| compound | symmetry | case | theory | remark | result | experiment |
|---|---|---|---|---|---|---|
| intermetallic CoRhAg₂Cu₄ | P4/nmm | - | r2SCAN | - | DOS within ~0.4 eV of E_F 0.456 states/eV per atom; spin polarization near the Fermi level -13.83 %; maximum atom-resolved spin moment 1.878 Bohr magnetons | - |
| tantalum tungsten oxide (TaWO₄) | P-6m2 | - | LDA | doubtful | DOS within ~0.4 eV of E_F 0.341 states/eV per atom | - |
| zinc-blende InP | - | (1 1 0) slab, slab thickness = 6.3 Å | PBE+D3(BJ) | - | computed bandgap energy 0.72 eV | bulk InP (F-43m): band gap 1.34 eV (298 K) |
| PbMg₅S₂Se₄ | Cm | - | r2SCAN | - | atomic volume 26.7 Å3/atom | - |
| beta1-NiZn | - | (1 1 0) slab, slab thickness = 11.5 Å | PBE+D2 | doubtful: it includes the strain energy of another functional's geometry | E_surf 2.18 J m-2 | - |
| intermetallic IrInBi | F-43m | - | LDA | - | atomic volume 22.4 Å3/atom | - |
| Ni3Cu3Sn2 | Pm | - | r2SCAN | - | DOS within ~0.4 eV of E_F 0.494 states/eV per atom | - |
| Ga₂AlAs₂Sb | Pmn2₁ | - | PBE | - | computed bandgap energy 0.54 eV | - |
| indium aluminum arsenide (In₄AlAs₅) | Cm | neutral vacancy on the As sublattice (site 3 of 5), 30-atom supercell | r2SCAN | doubtful | M_tot per cell 0.002 Bohr magnetons; maximum atom-resolved spin moment 0.000 Bohr magnetons | - |
| aluminum gallium nitride (AlGaN₂) | P3m1 | (11-20) slab, slab thickness = 4.7 Å | PBEsol | - | conduction band minimum below the vacuum level 3.90 eV | - |
| Pb₃SeTe₂ | P-3m1 | (10-10) slab, slab thickness = 15.5 Å | MACE-MPA-0 (machine-learned potential) | - | E_surf 0.26 J m-2 | - |
| gamma-TiCu | P4/nmm | (0 0 1) slab, slab thickness = 17.5 Å | LDA | - | DOS within ~0.2 eV of E_F 0.917 states/eV per atom | - |